Simulation summary

* Sr<sub>3</sub>CdO<sub>4</sub> [#65]: r2SCAN meta-GGA CBM effective mass 0.34 mₑ
* Ca2ZnF6 [P21/c]: r2SCAN meta-GGA CBM effective mass 0.59 mₑ
* Tl<sub>3</sub>Tb<sub>2</sub>SbSe<sub>6</sub> [#12]: r2SCAN+rVV10 CBM effective mass 0.23 mₑ
* Cs<sub>6</sub>H<sub>3</sub>IBr<sub>2</sub> [#12]: r2SCAN+rVV10 CBM effective mass 0.55 mₑ
* CuAu<sub>2</sub>PS<sub>4</sub> [#1]: r2SCAN meta-GGA CBM effective mass 0.41 mₑ
* GdO<sub>2</sub> [#12]: r2SCAN meta-GGA CBM effective mass 1.70 mₑ
* PbAtBr<sub>2</sub> [#12]: r2SCAN+rVV10 CBM effective mass 2.70 mₑ
* Rb<sub>3</sub>BrCl<sub>2</sub> [#71]: r2SCAN+rVV10 CBM effective mass 0.42 mₑ
* RbAlP<sub>2</sub>O<sub>7</sub> [#2]: r2SCAN meta-GGA CBM effective mass 0.51 mₑ
* Rb<sub>4</sub>NaCu<sub>3</sub>F<sub>12</sub> [#139]: r2SCAN meta-GGA CBM effective mass 0.80 mₑ
* K<sub>2</sub>AgAsCl<sub>6</sub> [#148]: r2SCAN+rVV10 CBM effective mass 0.49 mₑ
* Rb2CoS2 [Ibam]: r2SCAN+rVV10 CBM effective mass 11.00 mₑ
* HgBeTe2 [Pna21]: r2SCAN+rVV10 CBM effective mass 0.32 mₑ
* PdGeS [#29]: r2SCAN meta-GGA CBM effective mass 0.18 mₑ
* ordered CaAs<sub>0.5</sub>P<sub>0.5</sub> [#187]: r2SCAN+rVV10 CBM effective mass 0.38 mₑ
* ordered AgI<sub>0.25</sub>Cl<sub>0.75</sub> [#121]: r2SCAN+rVV10 CBM effective mass 0.29 mₑ
* FrAuNpSe<sub>3</sub> [#63]: r2SCAN+rVV10 CBM effective mass 4.50 mₑ
* RbCuPu2Se4 [Cmcm]: r2SCAN+rVV10 CBM effective mass 6.30 mₑ
* K4ZnW3O12 [P-1]: r2SCAN meta-GGA CBM effective mass 17.00 mₑ
* C<sub>6</sub>H<sub>16</sub>I<sub>4</sub>N<sub>2</sub>Pb [#14]: r2SCAN+rVV10 CBM effective mass 0.46 mₑ
* NaPbScF6 [P-31c]: r2SCAN meta-GGA CBM effective mass 1.10 mₑ
* RbKTlCl<sub>3</sub> [#11]: r2SCAN+rVV10 CBM effective mass 1.40 mₑ
* Tl<sub>2</sub>YNpO<sub>6</sub> [#225]: r2SCAN meta-GGA CBM effective mass 18.00 mₑ
* K<sub>3</sub>Cu<sub>3</sub>Ta<sub>2</sub>Se<sub>8</sub> [#15]: r2SCAN+rVV10 CBM effective mass 3.60 mₑ
* C6H12N2O8S2 [P-1]: r2SCAN+rVV10 CBM effective mass 6.40 mₑ
* YAcGeO<sub>5</sub> [#15]: r2SCAN meta-GGA CBM effective mass 0.40 mₑ
* Sr<sub>3</sub>Cr<sub>2</sub>TiO<sub>9</sub> [#5]: r2SCAN+U CBM effective mass 14.00 mₑ
* CaHf<sub>15</sub>O<sub>31</sub> [#1]: r2SCAN meta-GGA CBM effective mass 5.20 mₑ
* Ca<sub>2</sub>BiTaO<sub>6</sub> [#148]: r2SCAN meta-GGA CBM effective mass 0.94 mₑ
* C<sub>18</sub>H<sub>14</sub>N<sub>2</sub> [#4]: r2SCAN+rVV10 CBM effective mass 9.80 mₑ
* K<sub>4</sub>GeSiSe<sub>6</sub> [#1]: r2SCAN+rVV10 CBM effective mass 1.40 mₑ
* BaIn<sub>2</sub>ZrCl<sub>8</sub> [#10]: r2SCAN+rVV10 CBM effective mass 3.60 mₑ